First-principles data

Within HSE06@PBE, a sheet of SnGeSeTe (P2_1/m) (1-layer) (remark: doubtful) is found to have an E_vac − E_VBM of 4.35 eV.